First-principles data

AuGeTe (space group Pmn2_1) by r²SCAN -> proportion of the equilibrium particle surface occupied by the dominant facet type 81 %, flatness of the equilibrium crystal shape 7.412, elongation of the equilibrium crystal shape 1.15, energy of formation of a 5 nm nanocrystal 0.017 eV per atom
Heusler ScAu2Al by r²SCAN+rVV10 -> bulk modulus B_0 134 GPa
C49-TiSi2 (131) surface by r²SCAN+rVV10 -> surface formation energy 1.86 J/m^2
CoPt3Si4 (space group P21/m), no spin by r²SCAN -> volume per atom 14.1 Å³/atom
BaAgZn (11-22) surface (space group P-6m2) by r²SCAN -> work function φ 2.59 eV
AcMg3Zn2 (space group P6/mmm) by r²SCAN -> volume per atom 23.6 Å³/atom
MgTi2O5 (space group C2/c) by r²SCAN+U -> magnetic moment 0.00 Bohr magnetons per atom
HoTaN2 (space group Pnma), neutral N vacancy by r²SCAN (remark: 4f moments left out) -> total magnetic moment change ΔM upon vacancy formation 0.00 μB
BiMg2O4 (space group C2/m) by r²SCAN -> density 5.93 g/cm³, energy above the lowest-energy combination of other phases 135 meV/atom, cohesion energy 4.48 eV per atom, density of states at the Fermi energy 0.06 per eV per atom
LaOs2Si2 (space group I4/mmm) by r²SCAN -> calculated E_gap 0.00 eV
ordered TlSe0.5S0.5 (001) surface (space group Fmmm) by r²SCAN -> IP 4.64 eV
Y2Ni5B4 (space group C2/m) by r²SCAN -> formation enthalpy -0.53 eV per atom